Calculated properties

According to TPSSh, ScAgSe2 (space group P3m1) has a calculated minimum direct band gap of 2.194 eV.
According to r²SCAN, Sc₃RuLi₂ (space group P4/mmm, #123) has an electronic density of states near the Fermi level (within about 0.4 eV) of 0.760 states/eV per atom, a DOS spin polarization near EF of 17.45 %, a Γ-point frequency of the computational cell's topmost phonon branch of 328.7 1/cm and a largest atomic spin magnetic moment of 0.637 Bohr magnetons.